DFT results

| formula | system | theory | remark | overall ESR hyperfine broadening from In, Ga and H nuclei (standard deviation σ) [mT] | root-mean-square width of the entire electron spin resonance spectrum arising from indium, gallium and hydrogen hyperfine interactions (neglecting the nucleus that broadens it most) [mT] | spin-density participation ratio normalised to a cell of about 170 atoms |
|---|---|---|---|---|---|---|
| amorphous InGaZnO4 of low density (4.75 g/cm³) | O vacancy holding one H (charge 0; as H on metal; the missing O was bonded to 1 In, 1 Ga and 1 Zn; nearest metals Zn at 1.7 Å, Ga at 1.9 Å, In at 2.8 Å, Ga at 3.2 Å and Zn at 3.7 Å) | r2SCAN | not checked against measurements; a learned potential made the glass; it may ionize in a larger cell; this form is never the stable one in HSE06 | 442.8 | 49.9 | 0.045 |